First-principles data

According to HSE06 on r2SCAN geometries, an In atom (neighbours O at 2.13, 2.16, 2.20, 2.25 and 2.39 Å; nearest metal Ga at 3.00 Å; 2.0 Å from the defect) with the most spin in its sphere at an O vacancy (charge +1; the missing O was bonded to 1 In and 2 Ga; nearest metals In at 2.0 Å, Ga at 2.0 Å, Ga at 3.1 Å, Ga at 3.1 Å and Ga at 3.5 Å) in indium gallium oxide (amorphous, 1 In per 5 Ga) (remark: a learned potential made the glass; this form is never the stable one in HSE06) has a spin-up minus spin-down s-electron count in the atomic PAW sphere of 0.114 electrons, a p-projected spin density integrated over the atomic PAW sphere of 0.053 electrons and a d spin density integrated over the atom's PAW sphere of 0.009 electrons.